bismuth oxide (Bi₂O₃) (P3̄m1, no. 164) by r²SCAN → ΔEf -1.18 eV/atom [experimental value: Bi2O3 (P21/c): formation enthalpy -573.2 kJ/mol]
TiMoS (P4/nmm, no. 129) by r2SCAN+D4 → ΔEf -1.01 eV/atom
CaZrO2 (R-3m) by r²SCAN → ΔEf -2.84 eV/atom
Ba₄Nb₁₀O₂₅ (I4̄, no. 82) by r²SCAN → ΔEf -2.95 eV/atom
sodium orthoniobate (Na₃NbO₄) (C2, no. 5) by r2SCAN+rVV10 → ΔEf -2.44 eV/atom
K₂CaMgF₆ (Fm3̄m, no. 225) by r²SCAN → ΔEf -3.64 eV/atom
indium gallium zinc oxide (ZnInGaO₄) (R3m, no. 160) by r2SCAN+rVV10 → ΔEf -1.93 eV/atom
Sr₃Hg₁₁Te₂ (R3̄m, no. 166) by r2SCAN+rVV10 → ΔEf -0.61 eV/atom
BaCl3 (P63/mmc) by r2SCAN+rVV10 → ΔEf -2.09 eV/atom
SnGeOF₂ (C2/m, no. 12) by rev-vdW-DF2 → ΔEf -1.92 eV/atom
Na3NbSe4 (C2) by r2SCAN+rVV10 → ΔEf -1.16 eV/atom
CsK2Ag3As2 (R-3m) by r2SCAN+rVV10 → ΔEf -0.45 eV/atom
CuZr3Te6 (P31m), no spin by r²SCAN → ΔEf -0.91 eV/atom
Pb₂HoSbO₆ (P2₁/c, no. 14) by r²SCAN → ΔEf -2.08 eV/atom
LiCrSe₂ (I4₁/amd, no. 141) by r²SCAN → ΔEf -0.98 eV/atom
cesium tellurium bromide (Cs₂TeBr₆) (P3̄m1, no. 164) by r2SCAN+rVV10 → ΔEf -1.23 eV/atom